First-principles data

B2GP-PLYP-D3(BJ)//ωB97X-D3(BJ) gives the gas-phase dissociative electron attachment e⁻ + B(allyl)Me2 → BMe2 + allyl⁻ (remark: not checked against measurements) a thermochemical threshold energy at 0 K of 3.21 eV. B2GP-PLYP-D3(BJ)//ωB97X-D3(BJ) predicts that the gas-phase dissociative ionization e⁻ + CH2(SiMe3)2 → CH2SiMe3⁺ (rearranged) + SiMe3 + 2 e⁻ (parent molecule: bis(trimethylsilyl)methane) (remark: not checked against measurements) has a thermochemical threshold energy at 0 K of 10.35 eV. B2GP-PLYP-D3(BJ)//ωB97X-D3(BJ) predicts that the gas-phase ion-pair formation e⁻ + SnMe3(OMe) → SnMe3⁺ + OCH3⁻ + e⁻ (remark: not checked against measurements) has a thermochemical threshold energy at 0 K of 8.32 eV. ωB97M-V//ωB97X-D3(BJ) gives dissociative electron capture by gaseous HfCl2(NH2) to give HfCl(NH2)⁻ and atomic chlorine (remark: not checked against measurements) a thermochemical threshold energy at 0 K of 4.49 eV.